First-principles data

1. Al3P2As (P1, triclinic), Se on the As site (site 1 of 2), 1 in 4: DFT-PBE substitution energy 0.34 eV
2. GaAl3P3As (Pmm2, orthorhombic), Cd on the Ga site, 1 in 4: PET-MAD-S 1.6 (machine-learned potential) substitution energy 1.19 eV
3. ZrSnSe4, In on the Sn site in a sheet, 1 in 6: DFT-PBEsol substitution energy 0.24 eV
4. SiO2 (P1, triclinic), B on the Si site (site 3 of 4), 1 in 8: PET-OMat-S+D3(BJ) (machine-learned potential) substitution energy 3.80 eV
5. TiNb3Al2C2 (P3m1), B substituting for C (next to 6 Nb), 1 in 8: DFT (LDA) substitution energy 0.52 eV
6. Zr3PtS4Te4 (Pm), As substituting for S (site 1 of 4), 1 in 8: MACE-MPA-0 (machine-learned potential) (remark: doubtful: it includes the strain energy of another functional's geometry) substitution energy 1.41 eV
7. In6PAs3Sb2 (P3m1, trigonal), Cd on the In site (site 1 of 6), 1 in 18: PET-OMat-S (machine-learned potential) substitution energy 0.43 eV
8. In2PAs (P1), Ge substituting for P (site 3 of 3), 1 in 6: PET-MAD-S 1.6 (machine-learned potential) substitution energy 1.40 eV
9. diamond cubic Si (Fd-3m), P substituting for Si, 1 in 54: PET-OMat-S (machine-learned potential) substitution energy 0.06 eV
10. Co2NiSi6 (P-3m1, trigonal), Li on the Ni site, 1 in 4: DFT-PBEsol substitution energy 2.73 eV
11. Cd3S2Se (Cm, monoclinic), P on the Se site (site 1 of 2), 1 in 6: r²SCAN+D3(BJ)-ATM substitution energy 2.43 eV
12. Ga2PAs (P3m1, trigonal), In on the Ga site (site 1 of 6), 1 in 18: DFT-PBEsol substitution energy 0.51 eV
13. MgZn2O3 (I-4m2, tetragonal), Y on the Mg site, under -2.4% of biaxial strain in the (001) plane, 1 in 5: PBE+rVV10L (remark: doubtful: it includes the strain energy of another functional's geometry) substitution energy -0.45 eV
14. MoSeTe (P-6m2), As substituting for Se, 1 in 8: DFT (LDA) (remark: doubtful: it includes the strain energy of another functional's geometry) substitution energy 1.15 eV
15. zinc-blende GaP (F-43m), Te substituting for P, 1 in 16: PET-MAD-S 1.6 (machine-learned potential) substitution energy 0.63 eV
16. RuCuAl3 (I4mm, tetragonal), Ge on the Al site (next to 2 Al, 4 Cu and 4 Ru), 1 in 15: DFT-PBE substitution energy 1.19 eV